DFT results

Hf3Ta4TiSi4 (Amm2), under biaxial strain of +2% in the (001) plane / HSE06 hybrid DFT / electronic density of states near the Fermi level (within about 0.4 eV) 0.420 states/eV per atom / E_strained − E_unstrained 15.01 meV/atom / mean biaxial stress (tension positive) 7.003 GPa
MnAl (Pm-3m), (110) in-plane biaxial strain of +1%, no out-of-plane cell relaxation / DFT (PBEsol) / net magnetization 0.94 Bohr magnetons per atom
tetragonal SrSnO3, (001) in-plane biaxial strain of +3%, no out-of-plane cell relaxation / HSE06 hybrid DFT / average distance from each atom to its closest neighbor 2.194 Å / smallest first-neighbour distance of oxygen 2.054 Å / d_max from O to its first coordination shell 2.101 Å
CdWF6 (R-3) / PET-OMat-S (machine-learned potential) / mean atomic volume 26.6 Å^3/atom